Computed values

A Ga atom (bonded to 4 O; 3.61 Å from the defect) at an O vacancy (charge 0; the missing O was bonded to 2 In, 1 Ga and 1 Zn; nearest metals In at 1.9 Å, Zn at 2.0 Å, Ga at 2.0 Å, In at 2.1 Å and Zn at 3.3 Å) in amorphous InGaZnO4 was studied in r2SCAN meta-GGA (remark: such values missed their lab check; a learned potential made the glass), where its ⁷¹Ga quadrupolar coupling constant C_Q equals 14.4 MHz and its EFG asymmetry parameter η equals 0.82.